We ran BLYP on Ti8O15 (space group P-1) and found that its density of states within about 0.4 eV of the Fermi level is 0.516 states/eV per atom, its spin polarisation near the Fermi level is 19.56 % and its largest spin moment on one atom is 0.355 μB.